YZr5N4 (C2/m); r2SCAN meta-GGA; average QTAIM atomic volume of Y 12.3 Å3; average QTAIM atomic volume of Zr 17.3 Å3; average QTAIM atomic volume of N 13.2 Å3
GeSi (C2/m, No. 12); r2SCAN meta-GGA; average QTAIM atomic volume of Ge 23.6 Å3; average QTAIM atomic volume of Si 20.1 Å3
Sr2La2CuMnO8 (C2/m); r²SCAN+U; average QTAIM atomic volume of Sr 16.3 Å3; average QTAIM atomic volume of La 17.6 Å3; average QTAIM atomic volume of Cu 8.2 Å3; average QTAIM atomic volume of Mn 6.6 Å3; average QTAIM atomic volume of O 12.9 Å3
Mg7PtGe2 (P3m1); r2SCAN meta-GGA; average QTAIM atomic volume of Mg 7.3 Å3; average QTAIM atomic volume of Pt 53.6 Å3; average QTAIM atomic volume of Ge 49.0 Å3
sodium disilicate (P2_1/c, No. 14); r2SCAN meta-GGA; average QTAIM atomic volume of Na 8.8 Å3; average QTAIM atomic volume of Si 2.8 Å3; average QTAIM atomic volume of O 18.5 Å3
LaRuPtGa2 (P4/nmm, No. 129); r2SCAN meta-GGA; average QTAIM atomic volume of La 21.3 Å3; average QTAIM atomic volume of Ru 20.0 Å3; average QTAIM atomic volume of Pt 26.3 Å3; average QTAIM atomic volume of Ga 14.5 Å3
Zr4NS5 (C2/m); r2SCAN meta-GGA; average QTAIM atomic volume of Zr 12.7 Å3; average QTAIM atomic volume of N 14.2 Å3; average QTAIM atomic volume of S 25.2 Å3
Bi2Mg4O9 (P-3c1); r2SCAN meta-GGA; average QTAIM atomic volume of Bi 13.0 Å3; average QTAIM atomic volume of Mg 4.7 Å3; average QTAIM atomic volume of O 14.2 Å3